First-principles data

Q: What does r²SCAN on r²SCAN+rVV10 geometries give for a surface Cu atom (bonded to 8 Cu, and to As of the adsorbate; 0.1 Å above the adsorbate-free surface's top heavy atom) beside intact adsorbed AsH3 on bare Cu(100) (coverage 0.99 per nm²)?
A: The atoms-in-molecules (AIM) charge on Cu in the ground state is 0.03 e and the net Bader charge of the core-ionized copper atom, core-hole charge included is 0.53 e.